Interstitial W in wurtzite GaN [P63mc] (charge +1, spin 1/2, about Cs symmetry, nucleus: Ga with 4 N at 1.93 to 1.95 Å, 4.96 Å from the atom with the most spin, mean of 2 alike) was studied in PBEsol on HSE06 geometries, where its quadrupole coupling eQVzz/h of ⁶⁹Ga equals -6.43 MHz and its net spin on the atom (in its Voronoi cell) equals 0.003 electrons. Within HSE06, Tc on Ga's site in beta-Ga2O3 [C2/m] (charge +1, spin 3/2, on the Ga site with 6 O at a mean 2.00 Å, about Cs symmetry, nucleus: Ga with 4 O at 1.82 to 1.86 Å, 3.38 Å from the atom with the most spin, mean of 2 alike, the higher in isotropic coupling's size of 2 such) is found to have a quadrupole coupling eQVzz/h of ⁶⁹Ga of 17.0 MHz, a field-gradient asymmetry η of 0.01, a net spin on the atom (in its Voronoi cell) of 0.006 electrons, a net s spin on the atom (in its PAW sphere) of 0.003 electrons, a net p spin on the atom (in its PAW sphere) of 0.004 electrons and a net d spin on the atom (in its PAW sphere) of 0.002 electrons.